Computed values

hexagonal titanium diboride, As substituting for Ti, substitution level 1/8 / rMS-RPBEl / density of states N(E) averaged over approximately E_F ± 0.4 eV 0.156 states/eV per atom
Y2HfP3 [C2/m] / BEEF-vdW / density of states N(E) averaged over approximately E_F ± 0.4 eV 0.264 states/eV per atom
MnSi2 [I4/mmm], (001) surface, 11.0 Å film / HISS / density of states N(E) averaged over approximately E_F ± 0.2 eV 0.175 states/eV per atom / spin polarization near the Fermi level -23.27 % / maximum site-projected spin moment 3.006 μB
TlCuHfS3 [Cmcm], Ta substituting for Hf, 1 in 6 / HSE06 / computed widest gap in the density of states around E_F 1.158 eV / computed E_LUMO − E_HOMO 0.000 eV
SiP [R3m], sheet, 2 layers / r²SCAN+D3(BJ) / E_vac − E_VBM 5.63 eV
rhombohedral Ca₄Sn₂Zn [R-3m] / HSE06 / computed E_LUMO − E_HOMO 0.000 eV
Mg2CdZn4O7 [R3m], neutral Zn vacancy (site 3 of 4), 42-atom cell, from the pure elements / vdW-DF-cx (remark: doubtful: it includes the strain energy of another functional's geometry) / E_f 5.58 eV
TlP5 [Pmc21], S substituting for P (site 4 of 8), 1 in 20 / PET-OMat-S (machine-learned potential) / substitution energy -0.27 eV
tetragonal AlFe₂Si [P4/mmm], (110) facet, 11.8 Å thick film / LDA / density of states N(E) averaged over approximately E_F ± 0.2 eV 0.882 states/eV per atom / spin polarization near the Fermi level -37.36 % / maximum site-projected spin moment 1.408 μB
monoclinic InS₄Tl₅ [C2/m], two-dimensional crystal, number of layers: 1 / HSE06 / EA 3.61 eV
tetragonal C₂V₃ [P4/mbm] / RPA@r²SCAN / E_form -0.39 eV/atom
orthorhombic Co₃Cu₂Ru [Amm2], neutral vacancy on the Cu sublattice (next to 6 Co and 6 Cu), supercell size: 36 atoms, reference: pure elements / PBEsol / E_f 1.51 eV
tetragonal Ca₅Ga [P4/mmm], (110) facet, 10.6 Å thick film / r²SCAN+D4 / WF 2.87 eV
SrSc2FeO6 [R-3], neutral Sc vacancy, 30-atom cell, from the pure elements / OFR2 (remark: doubtful: it includes the strain energy of another functional's geometry) / E_f 6.89 eV
orthorhombic calcium metaplumbate, (100) facet, 11.8 Å thick film / MS-B86bl / EA 5.13 eV
hexagonal GaPtSc [P-62m], W substituting for Sc, 16.7% W-doped / r2SCAN / a-axis lattice constant 7.206 angstrom / c-axis length 3.388 angstrom / mean dopant-site bond length (CN = 11) 2.855 angstrom / per-atom volume change ΔV/V_0 -1.996 %
rhombohedral Cu₂Rh₂Zn₃ [R-3m], Ru substituting for Rh, 12.5% Ru-doped / AM05 / density of states N(E) averaged over approximately E_F ± 0.4 eV 0.558 states/eV per atom
HfZr3N2 [Amm2], (010) surface, 3.8 Å film / r2SCAN / WF 3.50 eV
orthorhombic Ge₂N₈SiZr₃ [Imm2] / GW (G₀W₀@r²SCAN) / computed widest gap in the density of states around E_F 1.906 eV / computed E_LUMO − E_HOMO 1.906 eV
tetragonal Co₂Fe₂Ni [I4mm], (110) facet, 3.5 Å thick film / EAM (force field) / surface energy σ 1.87 J/m²
rhombohedral Ag₃As₂CsRb₂ [R-3m], neutral vacancy on the As sublattice, supercell of 32 atoms / LDA (remark: doubtful) / total magnetization of the cell 0.001 μB / maximum site-projected spin moment 0.000 μB
rhombohedral Cu₃O₈P₂ [R3], neutral vacancy on the P sublattice (site 1 of 2), supercell of 26 atoms / r2SCAN (remark: not the ground state) / total magnetization of the cell 7 μB / maximum site-projected spin moment 0.741 μB
cubic zinc nitride, Ge substituting for N (site 1 of 2), substitution level 1/16 / r²SCAN+rVV10 / total magnetization of the cell 1.074 μB / maximum site-projected spin moment 0.256 μB
trigonal GePd₂ [P31m], Al substituting for Ge (site 2 of 2), substitution level 1/9 / HSE06 / density of states N(E) averaged over approximately E_F ± 0.4 eV 0.207 states/eV per atom
wolframite-type magnesium tungstate, Cd substituting for W, substitution level 1/4 / r²SCAN-L (remark: doubtful: it includes the strain energy of another functional's geometry) / substitution energy 11.58 eV
tetragonal gallium arsenide [P4₂/mnm], Sn substituting for As, substitution level 1/16 / r2SCAN / a-axis lattice constant 6.945 angstrom / c-axis length 4.046 angstrom / mean dopant-site bond length (CN = 4) 2.581 angstrom / per-atom volume change ΔV/V_0 1.615 %
SnSb3Te6, I substituting for Te (site 3 of 6) in a sheet, 1 in 12 / r²SCAN+D3(BJ)-ATM (remark: doubtful) / WF 4.97 eV
orthorhombic Hg₂S₃Zn [Cmc2₁], (010) facet, 10.5 Å thick film / rMS-RPBEl / E_vac − E_VBM 5.55 eV
MgIn2HfO6 [R3] / AM05 / computed widest gap in the density of states around E_F 2.644 eV / computed E_LUMO − E_HOMO 2.644 eV
trigonal AlCsF₆Hg [P312], neutral F interstitial, supercell size: 27 atoms, reference: pure elements / HSE06 (remark: doubtful: it includes the strain energy of another functional's geometry) / E_f 0.84 eV
PtPd3Ga4 [R3], Zn substituting for Ga (next to 6 Ga, 6 Pd and 1 Pt), 1 in 16 / PBEsol (remark: doubtful: the k-mesh, or the interpolation on it, may be too coarse) / density of states N(E) averaged over approximately E_F ± 0.4 eV 0.319 states/eV per atom
cubic Ga₆La₂Ni [Fm-3m], (110) facet, 9.4 Å thick film / SOGGA / computed band gap 0.00 eV